Crystal	Space group	Case	Method	Result
Zr2SSe2Te	Cm	sheet, 1 layer	rev-vdW-DF2	D(E) averaged from about 0.2 eV below to about 0.2 eV above EF 0.118 states/eV per atom
W3Si4	I4/mmm	(100) surface, 7.9 Å film	r2SCAN+SOC	D(E) averaged from about 0.2 eV below to about 0.2 eV above EF 0.489 states/eV per atom
Sn3O4	Pbam	(100) face, d_slab = 10.9 Å	GW (G0W0@r2SCAN)	computed smallest direct gap 2.334 eV
Ga2In6As5Sb3	Pm	Sb-site Ge (Ge_Sb) (next to 1 Ga and 3 In), substituted fraction x = 1/6	PET-OMAD-S (machine-learned potential)	substitution energy 0.57 eV